compound, system, theory, remark, "net reaction energy E_rxn (reference: molecule in vacuum and empty glass matrix, negative values favorable) [eV]"
HfAl₂O₅ glass, "reaction Hf-O + H2 → Hf-H + H-O of one molecule with one Hf-O bond, site picked for a low product: 2.07 Å bond, attacked Hf coordinated by 7 O, leaving O coordinated by 2 Al and 1 Hf at 103°, 104° to the bond", r2SCAN+rVV10, this method missed its lab check on reaction energies; a learned potential made the glass; other bonds change too; the search is unsure in glasses with a metal; the attacked bond doesn't fully break, 0.52